First-principles data

AuI (space group C2/m), 2D form, 1 monolayer
functional: MS0
direction-averaged hole mass m_h (harmonic mean): 0.438 m0

SrCa5HfO8 (space group Immm)
functional: r²SCAN
direction-averaged hole mass m_h (harmonic mean): 1.259 m0
G_H: 70.94 GPa
Hill-averaged Young's modulus: 174.2 GPa
energy relative to the composition-weighted average of Sr6HfO8 and Ca6HfO8 in their Fm-3m forms: 14.42 meV per atom
Poisson's ratio (Voigt–Reuss–Hill average): 0.228
longitudinal wave speed c_L in a polycrystal: 6.773 km/s

SiGeC2 (space group Pmn21)
functional: DFT-LDA
direction-averaged hole mass m_h (harmonic mean): 0.630 m0
energy relative to the composition-weighted average of SiC and GeC in their P42/mnm forms: 16.08 meV per atom

PbCdHg2Se4 (space group I-42m)
functional: DFT-LDA
direction-averaged hole mass m_h (harmonic mean): 0.735 m0

K2MnH6 (space group Fm-3m)
functional: mTASK
direction-averaged hole mass m_h (harmonic mean): 4.506 m0
maximum site-projected spin moment: 3.499 μ_B

RbNbCl6 (space group R-3)
functional: DFT-LDA
remark: doubtful
direction-averaged hole mass m_h (harmonic mean): 1.048 m0

ordered GaP0.5As0.5 (space group P2_1/m)
functional: HSE
direction-averaged hole mass m_h (harmonic mean): 0.201 m0

Cu2HfSe2S (space group P2_1/m)
functional: MS2
direction-averaged hole mass m_h (harmonic mean): 0.407 m0

Sr2CaMgCl8 (space group Immm)
functional: r²SCAN
direction-averaged hole mass m_h (harmonic mean): 2.301 m0
energy relative to the composition-weighted average of SrCaCl4 and SrMgCl4 in their Cmmm forms: 2.294 meV per atom

ordered W0.5Mo0.5S0.5Se1.5 (space group P2/m), 2D form, 1 monolayer
functional: r²SCAN+D3(BJ)
direction-averaged hole mass m_h (harmonic mean): 0.509 m0

Ti4Mn4Co4Sn3Ge (space group P-43m)
functional: r²SCAN+rVV10
remark: doubtful: the gap is so narrow that the bands may be inverted
direction-averaged hole mass m_h (harmonic mean): 0.412 m0

MgBe7C4 (space group P-43m)
functional: HSE
direction-averaged hole mass m_h (harmonic mean): 0.334 m0
G_H: 153.1 GPa
Hill-averaged Young's modulus: 361.8 GPa
energy relative to the composition-weighted average of Mg2C and Be2C in their Fm-3m forms: 181.3 meV per atom
Poisson's ratio (Voigt–Reuss–Hill average): 0.181
longitudinal wave speed c_L in a polycrystal: 12.53 km/s

K2MgH3F (space group Immm)
functional: r²SCAN
direction-averaged hole mass m_h (harmonic mean): 1.743 m0

CsRb2I3Br6 (space group C2/m)
functional: PBEsol+D3(BJ)
remark: doubtful
direction-averaged hole mass m_h (harmonic mean): 1.316 m0

Rb2PdO2 (space group Immm)
functional: r²SCAN+D3(BJ)-ATM
direction-averaged hole mass m_h (harmonic mean): 1.760 m0

SiGe4C3 (space group I-42m)
functional: GGA-PBEsol
remark: doubtful: the gap is so narrow that the bands may be inverted
direction-averaged hole mass m_h (harmonic mean): 0.252 m0

Cs3Ag3AsP (space group R3m)
functional: r²SCAN
direction-averaged hole mass m_h (harmonic mean): 1.073 m0
G_H: 7.93 GPa
Hill-averaged Young's modulus: 21.25 GPa
energy relative to the composition-weighted average of Cs3Ag3P2 and Cs3Ag3As2 in their R-3m forms: 0.564 meV per atom
Poisson's ratio (Voigt–Reuss–Hill average): 0.340
longitudinal wave speed c_L in a polycrystal: 2.492 km/s

Mg3NiO4 (space group Cmmm)
functional: r²SCAN
remark: doubtful
direction-averaged hole mass m_h (harmonic mean): 1.697 m0

LaAgW2O8 (space group I-4)
functional: r²SCAN
remark: doubtful
direction-averaged hole mass m_h (harmonic mean): 6.329 m0

BSe (space group Fmm2), 2D form, 1 monolayer
functional: r²SCAN+D3(BJ)
direction-averaged hole mass m_h (harmonic mean): 0.213 m0

BaSrZrMnO6 (space group F-43m)
functional: TASK
remark: not the ground state; doubtful
direction-averaged hole mass m_h (harmonic mean): 1.254 m0

rutile (TiO2)
functional: GGA-PBEsol
direction-averaged hole mass m_h (harmonic mean): 2.915 m0
experimental value: TiO2 (anatase, I41/amd): hole mass = 0.8 m_e (298 K)

ordered AlP0.8Sb0.2 (space group I-4)
functional: r²SCAN+rVV10
direction-averaged hole mass m_h (harmonic mean): 0.351 m0

ordered Sc2Se1.5Te0.75S0.75 (space group P2/m)
functional: r²SCAN+D3(BJ)
direction-averaged hole mass m_h (harmonic mean): 0.367 m0
energy relative to the composition-weighted average of Sc4Se3Te3 and Sc4Se3S3 in their R-3m forms: 21.45 meV per atom

ordered GaTe0.5Se0.5 (space group C2/m)
functional: MS0
direction-averaged hole mass m_h (harmonic mean): 0.304 m0

Mg2Zn4Se2S3Te (space group Cm)
functional: GGA-PBEsol
direction-averaged hole mass m_h (harmonic mean): 0.355 m0
energy relative to the composition-weighted average of Mg2Zn4Se5Te and Mg2Zn4S5Te in their Cm forms: -2.659 meV per atom

ordered Zn0.5Hg1.5GeTe4 (space group C2)
functional: MS0
remark: doubtful: the gap is so narrow that the bands may be inverted
direction-averaged hole mass m_h (harmonic mean): 0.093 m0

MoTe2 (space group P-6m2)
functional: OFR2
direction-averaged hole mass m_h (harmonic mean): 1.953 m0

LuScTaNbO8 (space group P2)
functional: GGA-PBEsol
remark: doubtful
direction-averaged hole mass m_h (harmonic mean): 2.480 m0

CuGe2P3 (space group Cc)
functional: r²SCAN+D3(BJ)-ATM
remark: doubtful: the gap is so narrow that the bands may be inverted
direction-averaged hole mass m_h (harmonic mean): 0.164 m0
experimental value: CuGe2P3 (F-43m): hole mass = 0.56 m_e (optical effective mass, p-type, Hall and infrared reflectivity)

SrZnO2 (space group Cmcm)
functional: MS1
remark: doubtful
direction-averaged hole mass m_h (harmonic mean): 1.225 m0

SrTeH6 (space group C2/m)
functional: GGA-PBEsol
remark: doubtful
direction-averaged hole mass m_h (harmonic mean): 0.540 m0